Computed values

* In3GaSe2S2 (R3m), -0.5% biaxial strain in the (0001) plane: LDA mh* (harmonic average over directions) 0.182 m_e
* LaYO3 (P3m1), -1.5% biaxial strain in the (10-10) plane: PBEsol computed Eg^dir 4.304 eV